Computed values

1. orthorhombic MgGe₂O₅ in Cmcm, #63, ion: Cu, by: interstitial, directions: 1: a learned potential (on structures that it relaxed and DFT didn't) MLIP migration barrier of interstitial Cu along the lowest-energy path 1.80 eV
2. tetragonal Si₃₉C₄₁ in I4̄, #82, ion: Cu, by: interstitial, directions: 1: a learned potential (on structures that it relaxed and DFT didn't) MLIP migration barrier of interstitial Cu along the lowest-energy path 2.15 eV
3. Mg3Cr2O8 in Cmce, ion: Cu, by: interstitial, directions: 1: a learned potential (on structures that it relaxed and DFT didn't) MLIP migration barrier of interstitial Cu along the lowest-energy path 0.47 eV
4. rhombohedral Ni₂FeTaO₆ (nickel iron tantalum oxide) in R3, #146, ion: Cu, by: interstitial, directions: 1: a learned potential (on structures that it relaxed and DFT didn't) MLIP migration barrier of interstitial Cu along the lowest-energy path 0.91 eV
5. triclinic Sc₂VO₄ (scandium vanadium oxide) in P1̄, #2, ion: Cu, by: interstitial, directions: 1: a learned potential (on structures that it relaxed and DFT didn't) MLIP migration barrier of interstitial Cu along the lowest-energy path 1.52 eV
6. rhombohedral Mg₃WO₆ (magnesium tungsten oxide) in R3, #146, ion: Cu, by: interstitial, directions: 1: a learned potential (on structures that it relaxed and DFT didn't) MLIP migration barrier of interstitial Cu along the lowest-energy path 0.58 eV
7. rhombohedral Si₂O₃ in R3̄c, #167, ion: Cu, by: interstitial, directions: 1: a learned potential (on structures that it relaxed and DFT didn't) MLIP migration barrier of interstitial Cu along the lowest-energy path 0.45 eV
8. Ca6Sc2O9 in P-31m, ion: Cu, by: interstitial, directions: 1: a learned potential (on structures that it relaxed and DFT didn't) MLIP migration barrier of interstitial Cu along the lowest-energy path 3.06 eV
9. cubic Mn₂Ti₃O₈ (manganese titanium oxide) in P4₃32, #212, ion: Cu, by: interstitial, directions: 1: a learned potential (on structures that it relaxed and DFT didn't) MLIP migration barrier of interstitial Cu along the lowest-energy path 2.01 eV
10. rhombohedral NiRh₃SbO₈ in R3̄m, #166, ion: Cu, by: interstitial, directions: 1: a learned potential (on structures that it relaxed and DFT didn't) MLIP migration barrier of interstitial Cu along the lowest-energy path 1.98 eV
11. monoclinic Ca₂BiScO₆ (calcium bismuth scandium oxide) in P2₁/c, #14, ion: Cu, by: interstitial, directions: 1: a learned potential (on structures that it relaxed and DFT didn't) MLIP migration barrier of interstitial Cu along the lowest-energy path 0.56 eV
12. rhombohedral FeSc₂AlO₆ (iron scandium aluminum oxide) in R3, #146, ion: Cu, by: interstitial, directions: 1: a learned potential (on structures that it relaxed and DFT didn't) MLIP migration barrier of interstitial Cu along the lowest-energy path 1.14 eV
13. orthorhombic Ba₂PdO₃ (barium palladium oxide) in Immm, #71, ion: Cu, by: interstitial, directions: 1: a learned potential (on structures that it relaxed and DFT didn't) MLIP migration barrier of interstitial Cu along the lowest-energy path 0.81 eV
14. FeAl2VO6 in R3, ion: Cu, by: interstitial, directions: 1: a learned potential (on structures that it relaxed and DFT didn't) MLIP migration barrier of interstitial Cu along the lowest-energy path 1.81 eV
15. cubic Ca₆HfO₈ (calcium hafnium oxide) in Fm3̄m, #225, ion: Cu, by: interstitial, directions: 1: a learned potential (on structures that it relaxed and DFT didn't) MLIP migration barrier of interstitial Cu along the lowest-energy path 2.70 eV